{"formula": "BaZn2AlSn", "sg": "I4mm", "xc": "PBEsol", "heat of formation [eV per atom]": -0.3}
{"formula": "Lu2ScBiO6", "sg": "R3", "xc": "r2SCAN", "heat of formation [eV per atom]": -3.1}